First-principles data

Formula; Symmetry; Case; Theory; Difference in reflectivity between polarization directions at a wavelength of 288 nm [points]
NaSb; P4/mmm; wavelength: 288, thickness: 10; r2SCAN; 6